With r²SCAN+U, we obtain for MgMn4O8 (R-3m) a shear modulus of 68.8 GPa, a Young's modulus of 170 GPa, a Poisson ratio of 0.23, a density of 4.24 g/cm³, a hydrostatic bulk modulus of 96.9 GPa and a universal anisotropy index of 1.0.

Calculations on Ni2CuIn (I4/mmm) with r2SCAN yield a shear modulus of 58.9 GPa, a Young's modulus of 158 GPa, a Poisson ratio of 0.34, a density of 9.51 g/cm³, a hydrostatic bulk modulus of 162 GPa and a universal anisotropy index of 1.5.

With r2SCAN, we obtain for MnGa4Al (I4/mcm) a shear modulus of 32.7 GPa, a Young's modulus of 85.2 GPa, a Poisson ratio of 0.30, a density of 6.02 g/cm³, a hydrostatic bulk modulus of 71.1 GPa and a universal anisotropy index of 0.54.

Calculations on CaYRh2Zn (Imm2) with r2SCAN yield a shear modulus of 34.9 GPa, a Young's modulus of 93.5 GPa, a Poisson ratio of 0.34, a density of 6.71 g/cm³, a hydrostatic bulk modulus of 95.6 GPa and a universal anisotropy index of 0.58.